Computed values

IrSi (Pnma, No. 62), Sb_i center; RPBE on r²SCAN geometries (remark: not checked against measurements; it pushes an atom of Si off its site); solution energy (against bulk Sb): 2.84 eV